Q: What does RPBE on rescaled PBEsol geometries give for Co [Fm-3m] (remark: not checked against measurements)?
A: The area-normalised bulk conductance in the ballistic limit ([110] direction, 300 K) is 1.59 ×10¹⁵ S/m².

Q: What does r²SCAN give for CoSi2 [Fm-3m] (remark: not checked against measurements)?
A: The area-normalised bulk conductance in the ballistic limit ([011] direction, 300 K) is 0.799 ×10¹⁵ S/m².

Task: estimate the RPBE on rescaled r2SCAN geometries result for VSi2 [P6_222] (remark: not checked against measurements).
Answer: area-normalised bulk conductance in the ballistic limit ([0001] direction, 300 K) 0.414 ×10¹⁵ S/m²

Task: estimate the PBEsol on rescaled r2SCAN geometries result for Ta [Im-3m] (remark: not checked against measurements).
Answer: area-normalised bulk conductance in the ballistic limit ([1-1-1] direction, 300 K) 1.80 ×10¹⁵ S/m²

Q: What does PBEsol + non-self-consistent spin-orbit coupling on rescaled r2SCAN geometries give for IrAl [Pm-3m] (remark: not checked against measurements)?
A: The area-normalised bulk conductance in the ballistic limit ([111] direction, 300 K) is 0.311 ×10¹⁵ S/m².

Q: What does r2SCAN on rescaled PBEsol geometries give for Pt [Fm-3m] (remark: not checked against measurements)?
A: The area-normalised bulk conductance in the ballistic limit ([110] direction, 300 K) is 2.03 ×10¹⁵ S/m².

Task: estimate the PBEsol on rescaled r2SCAN geometries result for RhSi [P2_13] (remark: not checked against measurements).
Answer: area-normalised bulk conductance in the ballistic limit ([110] direction, 300 K) 0.101 ×10¹⁵ S/m²

Q: What does PBEsol on rescaled r2SCAN geometries give for RuAl [Pm-3m] (remark: not checked against measurements)?
A: The area-normalised bulk conductance in the ballistic limit ([100] direction, 300 K) is 1.28 ×10¹⁵ S/m².

Task: estimate the RPBE on rescaled r2SCAN geometries result for TiSi2 [Fddd] (cell axes in order of increasing length a, b, c) (remark: not checked against measurements).
Answer: area-normalised bulk conductance in the ballistic limit ([10-1] direction, 300 K) 0.576 ×10¹⁵ S/m²

Q: What does PBEsol on rescaled r2SCAN geometries give for Nb [Im-3m] (remark: not checked against measurements)?
A: The area-normalised bulk conductance in the ballistic limit ([100] direction, 300 K) is 1.98 ×10¹⁵ S/m².

Q: What does RPBE on rescaled r2SCAN geometries give for Rh [Fm-3m] (remark: not checked against measurements)?
A: The area-normalised bulk conductance in the ballistic limit ([1-21] direction, 300 K) is 2.26 ×10¹⁵ S/m².

Task: estimate the RPBE on rescaled r2SCAN geometries result for TaN [P-6m2] (remark: not checked against measurements).
Answer: area-normalised bulk conductance in the ballistic limit ([1-100] direction, 300 K) 0.0413 ×10¹⁵ S/m²

Task: estimate the r²SCAN result for RhAl [Pm-3m] (remark: not checked against measurements).
Answer: area-normalised bulk conductance in the ballistic limit ([110] direction, 300 K) 0.412 ×10¹⁵ S/m²

Q: What does r²SCAN give for TiN [Fm-3m] (remark: not checked against measurements)?
A: The area-normalised bulk conductance in the ballistic limit ([011] direction, 300 K) is 1.26 ×10¹⁵ S/m².

Q: What does PBEsol on rescaled r2SCAN geometries give for Al [Fm-3m] (remark: not checked against measurements)?
A: The area-normalised bulk conductance in the ballistic limit ([111] direction, 300 K) is 1.48 ×10¹⁵ S/m².

Task: estimate the PBEsol + non-self-consistent spin-orbit coupling on rescaled r2SCAN geometries result for Ag [Fm-3m] (remark: not checked against measurements).
Answer: area-normalised bulk conductance in the ballistic limit ([1-21] direction, 300 K) 0.885 ×10¹⁵ S/m²

Q: What does RPBE on rescaled r2SCAN geometries give for MoSi2 [I4/mmm] (remark: not checked against measurements)?
A: The area-normalised bulk conductance in the ballistic limit ([110] direction, 300 K) is 0.116 ×10¹⁵ S/m².

Task: estimate the r²SCAN result for NbAs [I4_1md] (remark: not checked against measurements).
Answer: area-normalised bulk conductance in the ballistic limit ([001] direction, 300 K) 0.0208 ×10¹⁵ S/m²

Task: estimate the PBEsol on rescaled r2SCAN geometries result for NiSi2 [Fm-3m] (remark: not checked against measurements).
Answer: area-normalised bulk conductance in the ballistic limit ([100] direction, 300 K) 0.552 ×10¹⁵ S/m²

Task: estimate the PBEsol on rescaled r2SCAN geometries result for NiAl [Pm-3m] (remark: not checked against measurements).
Answer: area-normalised bulk conductance in the ballistic limit ([1-10] direction, 300 K) 1.03 ×10¹⁵ S/m²

Task: estimate the PBEsol on rescaled r2SCAN geometries result for Mo [Im-3m] (remark: not checked against measurements).
Answer: area-normalised bulk conductance in the ballistic limit ([1-21] direction, 300 K) 1.28 ×10¹⁵ S/m²

Q: What does PBEsol + non-self-consistent spin-orbit coupling on rescaled r2SCAN geometries give for Os [P6_3/mmc] (remark: not checked against measurements)?
A: The area-normalised bulk conductance in the ballistic limit ([2-1-10] direction, 300 K) is 1.13 ×10¹⁵ S/m².

Q: What does r2SCAN on rescaled PBEsol geometries give for CoAl [Pm-3m] (remark: not checked against measurements)?
A: The area-normalised bulk conductance in the ballistic limit ([100] direction, 300 K) is 0.416 ×10¹⁵ S/m².

Task: estimate the r²SCAN result for W [Im-3m] (remark: not checked against measurements).
Answer: area-normalised bulk conductance in the ballistic limit ([1-21] direction, 300 K) 0.827 ×10¹⁵ S/m²

Task: estimate the PBEsol on rescaled r2SCAN geometries result for RuSi [Pm-3m] (remark: not checked against measurements).
Answer: area-normalised bulk conductance in the ballistic limit ([111] direction, 300 K) 0.456 ×10¹⁵ S/m²

Task: estimate the RPBE on rescaled r2SCAN geometries result for ZrN [Fm-3m] (remark: not checked against measurements).
Answer: area-normalised bulk conductance in the ballistic limit ([110] direction, 300 K) 1.11 ×10¹⁵ S/m²

Task: estimate the r²SCAN result for CoSi [P213] (remark: not checked against measurements).
Answer: area-normalised bulk conductance in the ballistic limit ([010] direction, 300 K) 0.0657 ×10¹⁵ S/m²

Task: estimate the PBEsol on rescaled r2SCAN geometries result for NiSi [Pnma] (remark: not checked against measurements).
Answer: area-normalised bulk conductance in the ballistic limit ([001] direction, 300 K) 0.511 ×10¹⁵ S/m²

Task: estimate the r²SCAN result for NbSi2 [P6_222] (remark: not checked against measurements).
Answer: area-normalised bulk conductance in the ballistic limit ([2-1-10] direction, 300 K) 0.358 ×10¹⁵ S/m²

Q: What does r²SCAN give for Mo3Si [Pm-3n] (remark: not checked against measurements)?
A: The area-normalised bulk conductance in the ballistic limit ([100] direction, 300 K) is 0.826 ×10¹⁵ S/m².

Q: What does PBEsol on rescaled r2SCAN geometries give for MoP [P-6m2] (remark: not checked against measurements)?
A: The area-normalised bulk conductance in the ballistic limit ([1-100] direction, 300 K) is 0.620 ×10¹⁵ S/m².

Task: estimate the RPBE on rescaled r2SCAN geometries result for WC [P-6m2] (remark: not checked against measurements).
Answer: area-normalised bulk conductance in the ballistic limit ([1-210] direction, 300 K) 0.275 ×10¹⁵ S/m²